Relaxed structures from a DFT study of Pd at the coincidence interface of Ir(111) with Ti-terminated TiN(111)

They can include metastable forms and reference structures, such as a clean host or a free molecule. Learned potentials proposed many of the starting structures, and made any amorphous part.

A periodic cell (Ir95N39PdTi52), relaxed in r2SCAN with the first 42 atoms held:
187
Lattice="10.8748 0 0 -5.4374 9.4178 0 5.4374 -3.1393 22.7769" pbc="T T T"
N 8.325 -2.415 18.509
N 11.258 -1.698 18.538
N 14.237 -1.001 18.509
N 6.295 -0.256 18.518
N 9.211 0.513 18.538
N 12.149 1.181 18.538
N 10.056 3.412 18.509
N 2.066 4.091 18.518
N 7.945 5.579 18.518
N -0.002 6.277 18.484
N 4.222 1.892 18.575
N 7.121 2.71 18.575
N 4.963 4.812 18.575
Ti 12.946 -2.128 19.702
Ti 5.066 -1.48 19.694
Ti 7.995 -0.733 19.702
Ti 10.873 -0.001 19.678
Ti 2.955 0.66 19.691
Ti 5.984 1.402 19.691
Ti 8.822 2.229 19.691
Ti 11.678 2.857 19.702
Ti 3.658 3.531 19.691
Ti 6.664 4.481 19.691
Ti 9.62 5.127 19.694
Ti 1.621 5.767 19.694
Ti 4.53 6.526 19.691
Ir 9.544 -0.803 21.832
Ir 12.232 -0.751 21.832
Ir 10.843 1.551 21.832
Ir -0.002 6.277 21.841
Ir 4.015 -0.765 21.875
Ir 6.721 -0.771 21.879
Ir 8.104 1.493 21.891
Ir 2.676 1.65 21.891
Ir 9.526 3.86 21.875
Ir 1.407 3.979 21.879
Ir 8.178 6.206 21.879
Ir 2.766 6.319 21.875
Ir 5.526 6.272 21.891
Ir 5.365 1.597 22.014
Ir 6.806 3.848 22.014
Ir 4.136 3.97 22.014
Ir -0.026 1.562 1.382
Ir 2.701 1.571 1.367
Ir 5.457 1.572 1.367
Ir 8.158 1.558 1.367
Ir -1.407 3.925 1.405
Ir 1.317 3.899 1.399
Ir 4.063 3.904 1.367
Ir 6.779 3.945 1.367
Ir 2.738 6.243 1.405
Ir -2.727 6.326 1.4
Ir -0.004 6.28 1.442
Ir 5.441 6.291 1.369
Ir 1.396 8.614 1.399
Ir 4.092 8.62 1.382
Ir -4.08 8.658 1.382
Ir -1.343 8.672 1.404
Ir 1.349 0.795 3.588
Ir 4.077 0.804 3.597
Ir 6.794 0.788 3.596
Ir 9.506 0.779 3.589
Ir -0.025 3.133 3.603
Ir 2.712 3.14 3.596
Ir 5.432 3.142 3.593
Ir 8.134 3.137 3.598
Ir -1.375 5.499 3.61
Ir 1.358 5.484 3.609
Ir 4.085 5.483 3.598
Ir 6.79 5.497 3.595
Ir 2.731 7.838 3.602
Ir -2.724 7.873 3.602
Ir 0.003 7.86 3.608
Ir 5.44 7.851 3.589
Ir 2.715 0.007 5.815
Ir 5.449 0.005 5.816
Ir 8.166 0.008 5.812
Ir 10.869 0.005 5.815
Ir 1.35 2.345 5.814
Ir 4.079 2.352 5.819
Ir 6.794 2.367 5.818
Ir 9.506 2.359 5.814
Ir -0.013 4.689 5.785
Ir 2.706 4.697 5.816
Ir 5.424 4.711 5.818
Ir 8.14 4.729 5.817
Ir -1.384 7.086 5.784
Ir 1.377 7.073 5.784
Ir 4.074 7.065 5.814
Ir 6.78 7.079 5.814
Pd -0.01 6.285 7.943
Ir 6.841 -0.752 8.009
Ir 9.524 -0.8 8.043
Ir 12.239 -0.756 8.043
Ir 4.093 -0.727 8.012
Ir 2.728 1.574 8.043
Ir 5.455 1.586 8.034
Ir 8.144 1.59 8.04
Ir 10.844 1.574 8.043
Ir 1.351 3.873 8.011
Ir 4.069 3.904 8.034
Ir 6.77 3.945 8.034
Ir 9.456 3.925 8.012
Ir 2.743 6.241 8.008
Ir 5.419 6.271 8.04
Ir 8.098 6.313 8.01
Ir 1.276 5.472 10.17
Ir -1.364 5.579 10.175
Ir 0.053 7.814 10.169
Ir 4.14 0.78 10.315
Ir 6.852 0.777 10.318
Ir 2.666 3.104 10.321
Ir -0.091 3.158 10.289
Ir 8.124 3.214 10.314
Ir 4.018 5.448 10.312
Ir 6.764 5.56 10.322
Ir 2.737 7.778 10.281
Ir -2.674 7.922 10.29
Ir 1.323 0.808 10.358
Ir 9.509 0.758 10.354
Ir 5.431 3.146 10.352
Ir 5.458 7.874 10.355
Ti 4.894 -1.404 12.485
Ti 7.92 -0.669 12.497
Ti 10.873 -0.008 12.508
Ti 2.876 0.728 12.488
Ti 5.803 1.473 12.496
Ti 8.796 2.119 12.485
Ti 0.899 2.881 12.498
Ti 3.814 3.64 12.496
Ti 6.691 4.283 12.497
Ti 9.635 4.927 12.483
Ti 1.788 5.862 12.483
Ti 4.639 6.548 12.486
Ti 7.49 7.184 12.496
N 9.597 -1.19 13.647
N 12.535 -0.52 13.648
N 10.485 1.691 13.648
N 0.468 4.597 13.605
N -1.685 6.704 13.606
N 1.218 7.511 13.601
N 4.577 0.249 13.669
N 7.507 0.992 13.678
N 2.544 2.409 13.678
N 5.437 3.134 13.705
N 8.363 3.832 13.67
N 3.371 5.318 13.672
N 6.256 6 13.68
Ti 6.262 -0.239 14.844
Ti 2.101 4.105 14.847
Ti 7.945 5.537 14.845
Ti 0 6.272 14.797
Ti 11.277 -1.701 14.87
Ti 3.331 -0.981 14.854
Ti 9.201 0.494 14.868
Ti 12.139 1.193 14.87
Ti 4.187 1.921 14.864
Ti 7.111 2.66 14.862
Ti 10.051 3.37 14.854
Ti 5.011 4.823 14.863
Ti 2.926 7.015 14.853
N 12.957 -2.189 16.087
N 5.015 -1.458 16.072
N 7.939 -0.716 16.085
N 10.873 -0.004 16.093
N 2.932 0.707 16.1
N 5.857 1.448 16.112
N 8.791 2.181 16.099
N 11.724 2.894 16.086
N 3.765 3.614 16.113
N 6.687 4.344 16.113
N 9.624 5.068 16.073
N 1.669 5.796 16.073
N 4.584 6.517 16.1
Ti 6.684 -1.929 17.323
Ti 9.605 -1.201 17.317
Ti 12.545 -0.502 17.318
Ti 4.609 0.23 17.342
Ti 7.542 0.975 17.331
Ti 10.469 1.695 17.317
Ti 2.508 2.394 17.332
Ti 8.366 3.874 17.342
Ti 0.425 4.588 17.324
Ti 3.332 5.305 17.341
Ti 6.257 6.042 17.331
Ti 9.198 6.749 17.325
Ti 5.436 3.137 17.379

A periodic cell (Ir95N39PdTi52), relaxed in r2SCAN with the first 42 atoms held:
187
Lattice="10.8748 0 0 -5.4374 9.4178 0 5.4374 -3.1393 22.7769" pbc="T T T"
N 8.325 -2.415 18.509
N 11.258 -1.698 18.538
N 14.237 -1.001 18.509
N 6.295 -0.256 18.518
N 9.211 0.513 18.538
N 12.149 1.181 18.538
N 10.056 3.412 18.509
N 2.066 4.091 18.518
N 7.945 5.579 18.518
N -0.002 6.277 18.484
N 4.222 1.892 18.575
N 7.121 2.71 18.575
N 4.963 4.812 18.575
Ti 12.946 -2.128 19.702
Ti 5.066 -1.48 19.694
Ti 7.995 -0.733 19.702
Ti 10.873 -0.001 19.678
Ti 2.955 0.66 19.691
Ti 5.984 1.402 19.691
Ti 8.822 2.229 19.691
Ti 11.678 2.857 19.702
Ti 3.658 3.531 19.691
Ti 6.664 4.481 19.691
Ti 9.62 5.127 19.694
Ti 1.621 5.767 19.694
Ti 4.53 6.526 19.691
Ir 9.544 -0.803 21.832
Ir 12.232 -0.751 21.832
Ir 10.843 1.551 21.832
Ir -0.002 6.277 21.841
Ir 4.015 -0.765 21.875
Ir 6.721 -0.771 21.879
Ir 8.104 1.493 21.891
Ir 2.676 1.65 21.891
Ir 9.526 3.86 21.875
Ir 1.407 3.979 21.879
Ir 8.178 6.206 21.879
Ir 2.766 6.319 21.875
Ir 5.526 6.272 21.891
Ir 5.365 1.597 22.014
Ir 6.806 3.848 22.014
Ir 4.136 3.97 22.014
Ir -0.026 1.558 1.378
Ir 2.7 1.569 1.366
Ir 5.458 1.57 1.365
Ir 8.16 1.556 1.366
Ir -1.404 3.922 1.409
Ir 1.317 3.897 1.398
Ir 4.064 3.902 1.364
Ir 6.777 3.941 1.371
Ir 2.737 6.241 1.405
Ir -2.726 6.326 1.403
Ir -0.002 6.279 1.441
Ir 5.441 6.291 1.369
Ir 1.396 8.613 1.399
Ir 4.095 8.62 1.379
Ir -4.081 8.657 1.378
Ir -1.342 8.669 1.403
Ir 1.35 0.793 3.587
Ir 4.076 0.801 3.595
Ir 6.797 0.783 3.594
Ir 9.506 0.776 3.589
Ir -0.024 3.132 3.603
Ir 2.712 3.137 3.592
Ir 5.433 3.14 3.593
Ir 8.136 3.135 3.597
Ir -1.376 5.498 3.61
Ir 1.36 5.482 3.608
Ir 4.084 5.484 3.596
Ir 6.791 5.498 3.595
Ir 2.731 7.836 3.597
Ir 5.439 7.849 3.59
Ir -2.722 7.869 3.602
Ir 0.005 7.859 3.607
Ir 2.716 -0.001 5.798
Ir 5.444 0.015 5.815
Ir 8.167 0.005 5.808
Ir 10.877 0.007 5.82
Ir 1.342 2.347 5.793
Ir 4.087 2.354 5.801
Ir 6.795 2.364 5.816
Ir 9.505 2.358 5.812
Ir -0.015 4.7 5.8
Ir 2.712 4.68 5.816
Ir 5.425 4.709 5.817
Ir 8.133 4.724 5.811
Ir -1.371 7.08 5.8
Ir 1.366 7.062 5.797
Ir 4.073 7.062 5.812
Ir 6.78 7.077 5.81
Ir 4.125 -0.779 8.006
Ir 6.833 -0.783 8.003
Ir 9.523 -0.802 8.042
Ir 12.219 -0.783 8.039
Ir 5.475 1.579 8.03
Ir 8.142 1.584 8.039
Ir 10.818 1.572 8.041
Ir 1.318 3.908 8.003
Ir 4.084 3.918 8.026
Ir 6.771 3.937 8.03
Ir 9.467 3.944 8.011
Ir 2.714 6.23 8.009
Ir -0.008 6.279 7.965
Ir 5.422 6.266 8.038
Ir 8.127 6.32 8.004
Pd 2.721 1.563 8.059
Ir 1.29 5.454 10.175
Ir -1.381 5.573 10.174
Ir 0.062 7.824 10.17
Ir 6.856 0.767 10.31
Ir -0.087 3.144 10.285
Ir 5.426 3.14 10.335
Ir 8.126 3.212 10.309
Ir 4.018 5.441 10.307
Ir 6.774 5.561 10.314
Ir 2.746 7.772 10.289
Ir -2.68 7.94 10.282
Ir 1.313 0.805 10.394
Ir 4.161 0.772 10.356
Ir 9.507 0.754 10.351
Ir 2.667 3.089 10.353
Ir 5.454 7.867 10.352
Ti 4.89 -1.406 12.494
Ti 7.921 -0.668 12.498
Ti 10.88 -0.001 12.507
Ti 2.875 0.731 12.491
Ti 5.803 1.47 12.495
Ti 8.797 2.122 12.483
Ti 0.901 2.882 12.504
Ti 3.812 3.645 12.495
Ti 6.691 4.285 12.491
Ti 9.648 4.932 12.493
Ti 1.779 5.874 12.495
Ti 4.636 6.552 12.483
Ti 7.492 7.182 12.491
N 9.597 -1.189 13.646
N 10.485 1.692 13.65
N 0.473 4.6 13.613
N -1.686 6.703 13.61
N 1.215 7.519 13.608
N 12.534 -0.522 13.652
N 4.577 0.251 13.675
N 7.509 0.994 13.677
N 2.544 2.412 13.684
N 5.438 3.135 13.7
N 8.365 3.834 13.666
N 3.368 5.321 13.67
N 6.256 6.001 13.675
Ti 6.264 -0.237 14.847
Ti 2.102 4.107 14.85
Ti 7.944 5.538 14.842
Ti -0.002 6.275 14.807
Ti 11.276 -1.701 14.869
Ti 3.33 -0.982 14.856
Ti 9.202 0.496 14.867
Ti 12.14 1.194 14.873
Ti 4.188 1.924 14.866
Ti 7.112 2.663 14.859
Ti 10.052 3.372 14.855
Ti 5.011 4.825 14.861
Ti 2.925 7.017 14.855
N 12.956 -2.189 16.087
N 5.015 -1.456 16.075
N 7.94 -0.714 16.087
N 10.873 -0.004 16.094
N 2.933 0.707 16.101
N 5.859 1.45 16.113
N 8.791 2.183 16.099
N 11.724 2.894 16.088
N 3.766 3.615 16.113
N 6.687 4.344 16.111
N 9.623 5.068 16.074
N 1.669 5.798 16.075
N 4.584 6.517 16.099
Ti 6.684 -1.928 17.325
Ti 9.605 -1.201 17.317
Ti 12.545 -0.502 17.318
Ti 4.609 0.23 17.342
Ti 7.542 0.975 17.331
Ti 10.469 1.695 17.317
Ti 2.509 2.394 17.333
Ti 8.366 3.875 17.341
Ti 0.426 4.587 17.325
Ti 3.333 5.305 17.34
Ti 6.256 6.042 17.33
Ti 9.198 6.748 17.326
Ti 5.437 3.137 17.378

A periodic cell (Ir95N39PdTi52), relaxed in r2SCAN with the first 42 atoms held:
187
Lattice="10.8748 0 0 -5.4374 9.4178 0 5.4374 -3.1393 22.7769" pbc="T T T"
N 8.325 -2.415 18.509
N 11.258 -1.698 18.538
N 14.237 -1.001 18.509
N 6.295 -0.256 18.518
N 9.211 0.513 18.538
N 12.149 1.181 18.538
N 10.056 3.412 18.509
N 2.066 4.091 18.518
N 7.945 5.579 18.518
N -0.002 6.277 18.484
N 4.222 1.892 18.575
N 7.121 2.71 18.575
N 4.963 4.812 18.575
Ti 12.946 -2.128 19.702
Ti 5.066 -1.48 19.694
Ti 7.995 -0.733 19.702
Ti 10.873 -0.001 19.678
Ti 2.955 0.66 19.691
Ti 5.984 1.402 19.691
Ti 8.822 2.229 19.691
Ti 11.678 2.857 19.702
Ti 3.658 3.531 19.691
Ti 6.664 4.481 19.691
Ti 9.62 5.127 19.694
Ti 1.621 5.767 19.694
Ti 4.53 6.526 19.691
Ir 9.544 -0.803 21.832
Ir 12.232 -0.751 21.832
Ir 10.843 1.551 21.832
Ir -0.002 6.277 21.841
Ir 4.015 -0.765 21.875
Ir 6.721 -0.771 21.879
Ir 8.104 1.493 21.891
Ir 2.676 1.65 21.891
Ir 9.526 3.86 21.875
Ir 1.407 3.979 21.879
Ir 8.178 6.206 21.879
Ir 2.766 6.319 21.875
Ir 5.526 6.272 21.891
Ir 5.365 1.597 22.014
Ir 6.806 3.848 22.014
Ir 4.136 3.97 22.014
Ir -0.025 1.56 1.379
Ir 2.701 1.571 1.367
Ir 5.459 1.572 1.366
Ir 8.161 1.558 1.367
Ir -1.406 3.926 1.405
Ir 1.318 3.899 1.399
Ir 4.064 3.903 1.367
Ir 6.78 3.945 1.367
Ir 2.738 6.243 1.405
Ir -2.726 6.325 1.398
Ir -0.003 6.28 1.443
Ir 5.443 6.292 1.369
Ir 1.397 8.614 1.399
Ir 4.095 8.621 1.379
Ir -4.08 8.658 1.38
Ir -1.342 8.67 1.405
Ir 1.351 0.794 3.588
Ir 4.079 0.803 3.595
Ir 6.798 0.786 3.595
Ir 9.508 0.779 3.59
Ir -0.023 3.133 3.597
Ir 2.713 3.139 3.595
Ir 5.435 3.141 3.591
Ir 8.137 3.136 3.597
Ir -1.373 5.499 3.612
Ir 1.36 5.484 3.607
Ir 4.087 5.484 3.596
Ir 6.792 5.498 3.598
Ir 2.733 7.838 3.598
Ir -2.72 7.874 3.603
Ir 0.006 7.86 3.607
Ir 5.441 7.85 3.59
Ir 2.718 0.009 5.816
Ir 5.455 0.012 5.811
Ir 8.17 0.008 5.811
Ir 10.871 0.004 5.818
Ir 1.352 2.343 5.813
Ir 4.079 2.351 5.818
Ir 6.798 2.364 5.818
Ir 9.509 2.358 5.813
Ir -0.011 4.703 5.801
Ir 2.714 4.691 5.811
Ir 5.427 4.712 5.818
Ir 8.137 4.724 5.809
Ir -1.367 7.08 5.798
Ir 1.369 7.064 5.8
Ir 4.076 7.063 5.815
Ir 6.783 7.078 5.808
Ir 4.112 -0.753 8.009
Ir 6.837 -0.779 8.002
Ir 9.525 -0.801 8.042
Ir 12.242 -0.76 8.04
Ir 2.728 1.566 8.02
Ir 5.451 1.589 8.036
Ir 8.147 1.586 8.038
Ir 1.326 3.898 8.002
Ir 4.083 3.907 8.018
Ir 6.775 3.941 8.029
Ir 9.472 3.951 8.007
Ir 2.72 6.228 8.017
Ir -0.006 6.285 7.963
Ir 5.428 6.27 8.036
Ir 8.13 6.32 8.005
Ir 10.854 1.578 8.053
Ir 1.287 5.467 10.179
Ir -1.374 5.571 10.171
Ir 0.061 7.828 10.169
Ir 4.169 0.758 10.318
Ir 6.858 0.773 10.312
Ir -0.123 3.146 10.304
Pd 2.659 3.099 10.332
Ir 5.455 3.143 10.349
Ir 8.127 3.221 10.309
Ir 4.039 5.456 10.301
Ir 6.777 5.56 10.312
Ir 2.747 7.768 10.294
Ir -2.674 7.938 10.295
Ir 1.31 0.787 10.355
Ir 9.513 0.753 10.354
Ir 5.465 7.87 10.358
Ti 4.891 -1.417 12.5
Ti 7.915 -0.666 12.497
Ti 10.867 -0.011 12.512
Ti 2.87 0.709 12.479
Ti 5.799 1.471 12.493
Ti 8.79 2.12 12.485
Ti 0.873 2.876 12.505
Ti 3.839 3.662 12.505
Ti 6.694 4.286 12.495
Ti 9.644 4.932 12.496
Ti 1.776 5.875 12.497
Ti 4.635 6.551 12.489
Ti 7.49 7.18 12.495
N 9.594 -1.189 13.65
N 10.48 1.693 13.65
N 2.548 2.411 13.648
N 0.468 4.598 13.615
N -1.688 6.701 13.615
N 1.214 7.518 13.612
N 12.531 -0.523 13.65
N 4.575 0.246 13.669
N 7.505 0.993 13.68
N 5.433 3.137 13.702
N 8.362 3.833 13.67
N 3.371 5.322 13.669
N 6.255 6.002 13.681
Ti 6.262 -0.236 14.846
Ti 2.102 4.101 14.838
Ti 7.943 5.538 14.847
Ti -0.002 6.272 14.811
Ti 11.276 -1.698 14.872
Ti 3.329 -0.983 14.855
Ti 9.199 0.498 14.869
Ti 12.144 1.198 14.863
Ti 4.178 1.922 14.856
Ti 7.105 2.663 14.86
Ti 10.048 3.37 14.859
Ti 5.011 4.826 14.868
Ti 2.926 7.015 14.855
N 12.955 -2.189 16.088
N 5.013 -1.457 16.075
N 7.938 -0.715 16.087
N 10.872 -0.002 16.093
N 2.932 0.708 16.098
N 5.855 1.45 16.111
N 8.787 2.183 16.1
N 11.725 2.894 16.085
N 3.763 3.613 16.11
N 6.685 4.344 16.113
N 9.622 5.068 16.076
N 1.669 5.795 16.074
N 4.584 6.518 16.101
Ti 6.684 -1.928 17.326
Ti 9.603 -1.201 17.319
Ti 12.544 -0.501 17.317
Ti 4.609 0.231 17.34
Ti 7.542 0.976 17.332
Ti 10.47 1.693 17.316
Ti 2.508 2.394 17.331
Ti 8.365 3.874 17.342
Ti 0.426 4.587 17.324
Ti 3.331 5.305 17.341
Ti 6.256 6.042 17.332
Ti 9.197 6.749 17.327
Ti 5.436 3.136 17.378

A periodic cell (Ir95N39PdTi52), relaxed in r2SCAN with the first 42 atoms held:
187
Lattice="10.8748 0 0 -5.4374 9.4178 0 5.4374 -3.1393 22.7769" pbc="T T T"
N 8.325 -2.415 18.509
N 11.258 -1.698 18.538
N 14.237 -1.001 18.509
N 6.295 -0.256 18.518
N 9.211 0.513 18.538
N 12.149 1.181 18.538
N 10.056 3.412 18.509
N 2.066 4.091 18.518
N 7.945 5.579 18.518
N -0.002 6.277 18.484
N 4.222 1.892 18.575
N 7.121 2.71 18.575
N 4.963 4.812 18.575
Ti 12.946 -2.128 19.702
Ti 5.066 -1.48 19.694
Ti 7.995 -0.733 19.702
Ti 10.873 -0.001 19.678
Ti 2.955 0.66 19.691
Ti 5.984 1.402 19.691
Ti 8.822 2.229 19.691
Ti 11.678 2.857 19.702
Ti 3.658 3.531 19.691
Ti 6.664 4.481 19.691
Ti 9.62 5.127 19.694
Ti 1.621 5.767 19.694
Ti 4.53 6.526 19.691
Ir 9.544 -0.803 21.832
Ir 12.232 -0.751 21.832
Ir 10.843 1.551 21.832
Ir -0.002 6.277 21.841
Ir 4.015 -0.765 21.875
Ir 6.721 -0.771 21.879
Ir 8.104 1.493 21.891
Ir 2.676 1.65 21.891
Ir 9.526 3.86 21.875
Ir 1.407 3.979 21.879
Ir 8.178 6.206 21.879
Ir 2.766 6.319 21.875
Ir 5.526 6.272 21.891
Ir 5.365 1.597 22.014
Ir 6.806 3.848 22.014
Ir 4.136 3.97 22.014
Ir -0.023 1.56 1.38
Ir 2.702 1.57 1.368
Ir 5.461 1.572 1.366
Ir 8.162 1.558 1.367
Ir -1.404 3.926 1.405
Ir 1.32 3.9 1.399
Ir 4.066 3.904 1.367
Ir 6.782 3.946 1.366
Ir 2.739 6.243 1.405
Ir -2.725 6.327 1.402
Ir 0 6.28 1.442
Ir 5.445 6.293 1.37
Ir 1.399 8.614 1.399
Ir 4.098 8.622 1.381
Ir -4.079 8.66 1.377
Ir -1.341 8.671 1.405
Ir 1.355 0.798 3.595
Ir 4.082 0.805 3.595
Ir 6.801 0.788 3.594
Ir 9.51 0.781 3.589
Ir -0.02 3.135 3.597
Ir 2.715 3.14 3.592
Ir 5.437 3.142 3.592
Ir 8.14 3.138 3.598
Ir -1.372 5.5 3.608
Ir 1.363 5.484 3.61
Ir 4.089 5.484 3.596
Ir 6.796 5.499 3.594
Ir 2.736 7.84 3.596
Ir 5.444 7.849 3.597
Ir -2.716 7.871 3.603
Ir 0.009 7.861 3.606
Ir 2.722 0.008 5.81
Ir 5.458 0.013 5.809
Ir 8.172 0.011 5.81
Ir 10.876 0.006 5.813
Ir 1.356 2.346 5.815
Ir 4.084 2.353 5.819
Ir 6.803 2.368 5.817
Ir 9.512 2.363 5.814
Ir -0.006 4.706 5.805
Ir 2.717 4.693 5.811
Ir 5.431 4.713 5.818
Ir 8.141 4.725 5.812
Ir -1.359 7.08 5.803
Ir 1.371 7.064 5.801
Ir 4.08 7.064 5.815
Ir 6.787 7.08 5.809
Ir 4.115 -0.751 8.005
Ir 6.843 -0.785 8.007
Ir 9.533 -0.796 8.037
Ir 12.246 -0.755 8.043
Ir 2.734 1.576 8.037
Ir 5.461 1.588 8.025
Ir 8.151 1.591 8.039
Ir 10.854 1.575 8.04
Ir 1.34 3.891 8
Ir 4.07 3.91 8.037
Ir 6.779 3.942 8.025
Ir 9.486 3.96 8.022
Ir 2.734 6.25 7.995
Ir -0.01 6.29 7.969
Ir 5.433 6.273 8.038
Ir 8.134 6.324 7.998
Pd 1.297 5.441 10.221
Ir -1.394 5.58 10.187
Ir 0.063 7.853 10.172
Ir 4.152 0.777 10.303
Ir 6.862 0.771 10.31
Ir 9.518 0.753 10.347
Ir -0.107 3.119 10.3
Ir 2.694 3.089 10.307
Ir 5.438 3.146 10.349
Ir 8.133 3.228 10.31
Ir 4.059 5.457 10.298
Ir 6.786 5.565 10.305
Ir 2.767 7.793 10.276
Ir -2.663 7.933 10.297
Ir 1.33 0.817 10.357
Ir 5.466 7.872 10.354
Ti 4.89 -1.425 12.496
Ti 7.91 -0.67 12.49
Ti 10.874 -0.009 12.509
Ti 2.877 0.724 12.485
Ti 5.801 1.471 12.492
Ti 8.794 2.12 12.481
Ti 0.9 2.878 12.493
Ti 3.807 3.648 12.486
Ti 6.685 4.284 12.493
Ti 9.633 4.928 12.496
Ti 1.766 5.873 12.523
Ti 4.625 6.554 12.486
Ti 7.487 7.18 12.493
N 9.592 -1.185 13.646
N 12.534 -0.521 13.647
N 10.483 1.69 13.646
N 0.466 4.595 13.605
N -1.693 6.698 13.617
N 1.213 7.513 13.613
N 4.575 0.243 13.665
N 7.504 0.992 13.675
N 2.544 2.407 13.676
N 5.432 3.135 13.699
N 8.358 3.829 13.67
N 3.358 5.324 13.666
N 6.248 6 13.674
Ti 6.26 -0.243 14.841
Ti 2.098 4.103 14.845
Ti 7.937 5.535 14.846
Ti -0.006 6.269 14.813
Ti 11.275 -1.702 14.869
Ti 3.326 -0.982 14.855
Ti 9.197 0.496 14.867
Ti 12.139 1.191 14.869
Ti 4.186 1.92 14.86
Ti 7.108 2.66 14.859
Ti 10.052 3.37 14.853
Ti 5.001 4.825 14.859
Ti 2.921 7.019 14.857
N 12.954 -2.19 16.087
N 5.012 -1.458 16.075
N 7.937 -0.714 16.087
N 10.871 -0.004 16.092
N 2.931 0.707 16.099
N 5.856 1.448 16.111
N 8.788 2.181 16.098
N 11.723 2.893 16.087
N 3.763 3.613 16.111
N 6.682 4.343 16.111
N 9.62 5.065 16.075
N 1.667 5.796 16.076
N 4.583 6.517 16.099
Ti 6.683 -1.928 17.327
Ti 9.605 -1.201 17.316
Ti 12.544 -0.502 17.317
Ti 4.609 0.229 17.341
Ti 7.54 0.975 17.331
Ti 10.468 1.694 17.316
Ti 2.509 2.394 17.33
Ti 8.366 3.874 17.341
Ti 0.424 4.586 17.327
Ti 3.332 5.305 17.341
Ti 6.255 6.041 17.331
Ti 9.196 6.749 17.326
Ti 5.436 3.138 17.377
